formula  space group  functional  remark  formation enthalpy [eV/atom]
PbZn3Se2Te2  Cm  MS0  doubtful: it includes the strain energy of another functional's geometry  -0.42
Al7P2As4Sb  R3m  AM05  doubtful: it includes the strain energy of another functional's geometry  -0.36
Ra₄BiP₃H₄  R3m  r2SCAN+rVV10  doubtful: it includes the strain energy of another functional's geometry  -0.72
Ti₂Co₃Al  Cmmm  OFR2  doubtful: it includes the strain energy of another functional's geometry  -0.53